DFT results

formula  space group  theory  directionally averaged hole effective mass (harmonic mean) [mₑ]
BeCdSe2  I-42d  PBEsol+D3  0.327